Calculated properties

Stillinger-Weber (force field) gives ordered Zn0.2Hg0.8Se0.4Te0.6 (Cm) a polycrystalline transverse sound velocity of 1.494 km s⁻¹ and a Debye temperature (elastic) of 160.5 K.

SevenNet-l3i5 (machine-learned potential) predicts that ordered CdAs1.25P0.75 (P1) has a polycrystalline transverse sound velocity of 1.687 km s⁻¹ and a Debye temperature (elastic) of 188.1 K.

PBEsol predicts that Ir4Co (R-3m) has a polycrystalline transverse sound velocity of 3.272 km s⁻¹ and a Debye temperature (elastic) of 454.4 K.

PET-OMat-S (machine-learned potential) predicts that Sr3Zn3Si2Ge (R32) has a polycrystalline transverse sound velocity of 2.805 km s⁻¹ and a Debye temperature (elastic) of 317.0 K.